The etch step (*Si)2(*SiCl)SiCl + CF3(g) → (*Si)2SiCl(CF3) + *SiCl• (CF3• breaking the Si-Si dimer bond) on Cl-Si(100) surface (2×1, 1 Cl on each dimer atom) (computational cell spanning 1.18 nm² in the surface plane) was studied in r²SCAN+rVV10 (remark: its k-points omit Γ, so the gap may be too wide), where its vacuum-referenced highest occupied eigenvalue of the slab prior to the step equals -6.21 eV and its position of the slab's lowest empty level prior to reaction, with the vacuum level set to zero equals -4.71 eV.
The 96 O atoms in indium zinc oxide (amorphous, 2 In per 1 Zn) (pristine, quenched model 4) was studied in LAK on r²SCAN geometries (remark: such values missed their lab check; a learned potential made the glass), where its average absolute nuclear quadrupole coupling constant C_Q of ¹⁷O across all sites equals 2.59 MHz, its average magnitude of C_Q(¹⁷O) for the 24 O atoms bonded to 3 metals equals 3.99 MHz, its average magnitude of C_Q(¹⁷O) for the 68 O atoms bonded to 4 metals equals 2.14 MHz and its average magnitude of C_Q(¹⁷O) for the 4 O atoms bonded to 5 metals equals 1.68 MHz.
An Al atom (bonded to 1 O at 1.82 Å and 8 Ti at 2.70 to 3.16 Å; bonded to the added O; in the electrode's outer plane) at interstitial O (1.8 Å into the amorphous HfO2 from the electrode's outer plane) in a stack of amorphous HfO2 sandwiched between Ti3AlC(001) electrodes was studied in r²SCAN ΔSCF (remark: atoms' shifts narrowly missed their lab check; one small model of the interface; the stack's own moments are left out; the frozen core made Al's shifts 12% off in test molecules), where its ΔE_B(Al 2p) relative to the electrode-interior average without the defect equals 0.51 eV.
Within rev-vdW-DF2//r²SCAN+rVV10, the reaction Cu(acnac)* → Cu vacancy + Cu(acnac)(g) (acnac = 4-iminopent-2-en-2-olate) at a top Cu atom (originally bonded to 3 Cl) on CuCl(110) surface (simulation cell with a 1.60 nm² cross-section parallel to the surface) (remark: not checked against measurements; the whole slab distorted, so it may not be the real surface) is found to have a desorption energy (E_des) of the etch product of 2.15 eV.
The reaction Si-N + HBr → Si-Br + H-N of one molecule with one Si-N bond in amorphous Si40O40N18C10H14 cell representing SiOCN with 11 at.% H (single bond of length 1.69 Å chosen for a low saddle-point energy, nearest neighbours 2 O and 2 N for the attacked Si, 1 H and 2 Si for the leaving N, angles to the bond at the latter 117° and 135°) was studied in r²SCAN on r²SCAN+rVV10 geometries (remark: the same calculation in r2SCAN+rVV10 missed its lab check on reaction energies; the glass is a bond-switching model; the attacked bond doesn't fully break), where its overall reaction energy from the free gas molecule and guest-free glass to the product (negative if downhill) equals -0.12 eV.
Within r²SCAN, substitutional yttrium on the aluminum site adjacent to substitutional calcium on the aluminum site in alpha-Al2O3 (defect charge of -1) (remark: such values missed their lab check, which had only other elements) is found to have an initial-state Al 2p core-level binding energy shift relative to the pristine crystal for an atom 2.3 Å from the defect center of -0.58 eV, an initial-state Al 2p core-level binding energy shift relative to the pristine crystal for an atom 2.5 Å from the defect center of -0.62 eV and an initial-state Al 2p core-level binding energy shift relative to the pristine crystal for an atom 4.1 Å from the defect center of -0.55 eV.
Within optB88-vdW//rev-vdW-DF2, the loss of one O atom from adsorbed RuOF4 to the Ru(0001) surface, leaving RuF4* and O*, at a boron precoverage of 23.6 atoms per nm² (1.02 nm² of surface per periodic cell) (remark: the same calculation in rev-vdW-DF2 missed its lab check on clean surfaces' barriers; the layer has a lower arrangement that the search missed; the surface itself rearranges; the layer rearranges into a higher form than its reference, and a lower one may exist; the search may have missed a lower arrangement of the layer; further bonds break past the saddle) is found to have an E_TS − E(gas-phase reactant) of -4.67 eV.
Within DD-PBE0 on HSE06 geometries, Pt on Ge's site in diamond-cubic Ge in Fd-3m (at the measured lattice, charge +1, spin 1/2, about C3v symmetry, nucleus: Ge with 4 Ge at 2.45 Å, 7.97 Å from the atom with the most spin, mean of 3 alike) (remark: sensitive to the k-mesh; rough, as it's sensitive to the k-mesh; the isotropic part lacks core polarization) is found to have an a_iso(⁷³Ge) of -8.39 MHz and a ⁷³Ge dipolar hyperfine constant T (A∥ = a_iso + 2T) of -0.55 MHz.
Within r²SCAN+rVV10//rev-vdW-DF2, the reaction Si3H8* → SiH3SiH2* + SiH3* on Si-terminated PtSi(011) (axes b < a < c) precovered with 4.4 PF3 per nm² (1.58 nm² cell) (remark: the same calculation in rev-vdW-DF2 missed its lab check on clean surfaces' barriers; the surface itself rearranges; the layer rearranges into a higher form than its reference, and a lower one may exist; an adsorbed state may be short-lived; the layer rearranges into a lower form than its reference; the layer has a lower arrangement that the search missed; the search may have missed a lower arrangement of the layer; only an estimate, as no saddle converged) is found to have a reverse activation energy relative to the separately adsorbed products of 0.96 eV.
Within G0W0@ωB97X-D3(BJ)//ωB97X-D3(BJ), gaseous AlBr3(thf) (name: tribromo(tetrahydrofuran)aluminium) (remark: not checked against measurements) is found to have an E_B of occupied level 8 (numbered from the HOMO, degenerate levels grouped) of 13.5 eV, an E_B of occupied level 9 (numbered from the HOMO, degenerate levels grouped) of 13.7 eV, an E_B of occupied level 10 (numbered from the HOMO, degenerate levels grouped) of 14.0 eV, an E_B of occupied level 11 (numbered from the HOMO, degenerate levels grouped) of 15.0 eV, an E_B of occupied level 12 (numbered from the HOMO, degenerate levels grouped) of 15.8 eV and an E_B of occupied level 13 (numbered from the HOMO, degenerate levels grouped) of 16.4 eV.
A Si atom (in SiH; bonded to H, and to 3 Rh of the surface) of reacted SiH2 (split into SiH (on Rh) and H (on Rh)) on bare (111)-oriented rhodium surface (adsorbed at a surface density of 1.01 × 10¹⁴ per cm²) was studied in RPBE ΔSCF on r²SCAN+rVV10 geometries (remark: its lab check passed, but had no case like this; other products may be lower), where its Si 2p3/2 BE (vs. E_F, one-point calibration to experiment) equals 99.10 eV.
Within PBE0-D3(BJ)/SMD//B3LYP-D4, the silicon nitride wet-etch step in which two HF molecules cleave the Si-N bond of the model cluster Si(NHSiH3)2(NH2)-NH2 in water (associative route in 1 M pre-associated etchant with 3 extra explicit solvent waters) (remark: this method missed its lab check; ωB97M-V's Si-N barriers are far below those from measured etch rates) is found to have a Gibbs free energy barrier at 25 °C (largest rise from the reactants or any preceding minimum) of 38.3 kJ/mol and a log10 of the pseudo-first-order Eyring rate constant per bond in s⁻¹ at 25 °C and 1 mol/L preassociated etchant of 6.1.